[HSE] wolframite-type MoMgO4, Ga_Mg, 1 in every 4 substituted (remark: doubtful: it includes the strain energy of another functional's geometry): substitution energy = 2.93 eV
[r2SCAN+rVV10] BaH4O2I2 (C2/c), S_I, 1 in every 8 substituted: net spin moment of the cell = 1 μB
[r²SCAN] ZnCd2S3 (P63mc), Hg_Zn, 1 in every 6 substituted: lattice constant a = 4.055 Å, lattice constant c = 20.04 Å, mean distance from the doped site to its 4 nearest neighbours = 2.599 Å, change in volume per atom = 1.519 %
[MACE-MPA-0 (machine-learned potential)] InAu2Sr (10-10) (P63/mmc), film thickness 4.1 Å: surface energy = 0.74 J/m2
[PET-OMat-S (machine-learned potential)] stannite SnCdCu2Se4, Ni_Sn, 1 in every 4 substituted: substitution energy = 1.22 eV
[PET-OMAD-S (machine-learned potential)] Zn5CdTe6 (P-4m2), Ga_Zn (site 3 of 3), 1 in every 10 substituted: substitution energy = 0.71 eV
[LDA] AlSCl, neutral V_S in a sheet, supercell of 36 atoms (remark: doubtful): electron affinity = 5.14 eV
[BEEF-vdW] alpha-Ti (P63/mmc), Co substituting for Ti, 1 in 36: density of states within about 0.4 eV of the Fermi level = 1.389 states/eV per atom
[SCAN+rVV10] BaCaCdAsBi (Cmc21) (remark: doubtful: it includes the strain energy of another functional's geometry): formation energy = -1.00 eV/atom
[HSE] CrLaCl2F4 (I4/mmm) (remark: doubtful): electron effective mass = 0.82 m_e
[GGA-PBEsol] MnIr2Te6 (010) (C2/m), film thickness 5.9 Å: calculated band gap = 0.00 eV
[GGA-PBEsol] Mo3RbS3 (P63/m), Mn_Mo, 16.7% Mn substitution: calculated gap between filled and empty levels = 0.102 eV
[LDA] ScTaO4 (P2/m), neutral Ta-on-Sc antisite, 24-atom cell, from the pure elements (remark: doubtful: it includes the strain energy of another functional's geometry): formation energy = 4.45 eV
[GGA-PBEsol] In2GaAs2Sb (P-3m1): lattice constant a = 3.941 Å, lattice constant c = 10.17 Å, density = 6.931 g/cm³, mean distance to the nearest neighbour = 2.785 Å, shortest distance between two atoms = 2.696 Å
[PET-OMat-S (machine-learned potential)] Al3NiFe4 (Cmmm): elastic Debye temperature = 418.7 K
[PET-MAD-S 1.6 (machine-learned potential)] MgZnSn (Cmc21), Li substituting for Zn, 1 in 8: substitution energy = -0.45 eV